DFT results

PET-OMAD-S (machine-learned potential) run on VMo₂CrN₄ (space group P-6m2), sheared by +3.6% between the [11-20] and [0001] axes finished: energy relative to the unstrained cell = 8.990 meV/atom, shear stress = 8.874 GPa